Calculated properties

When iron orthoniobate (FeNbO$_4$) (Pnc2, #30) is calculated with r2SCAN+U, the switching barrier upper bound is 76.1 meV/atom, the polar well depth upper bound is 76.1 meV/atom and the non-polar reference's energy above the crystal is 76.1 meV/atom.